Computed values

When a substitutional Ag impurity at the Al site in 2H-aluminum nitride (charge +1, 3 unpaired electrons) is calculated with DFT-PBEsol (remark: from a small supercell, whose images affect the defect strongly), the Ag self-force constant along the softest principal axis is 10.2 eV/Å², the on-site IFC of Ag (intermediate axis) is 10.7 eV/Å² and the largest eigenvalue of the on-site force-constant matrix of Ag is 10.7 eV/Å².
When a substitutional Ag impurity at the Zn site in rhombohedral ZnInGaO4 (indium gallium zinc oxide) (R3m) (ordered model, charge +1) is calculated with DFT-r2SCAN, the Ag self-force constant along the softest principal axis is 11.0 eV/Å², the on-site IFC of Ag (intermediate axis) is 11.0 eV/Å² and the largest eigenvalue of the on-site force-constant matrix of Ag is 27.4 eV/Å².